| compound | space group | case | method | strain energy Es [meV per atom] | uniaxial stress σ (positive in tension) [GPa] |
|---|---|---|---|---|---|
| TiVCSi | P-3m1 | -1.6% [0001] uniaxial strain | PET-OMAD-S (machine-learned potential) | 2.606 | -4.347 |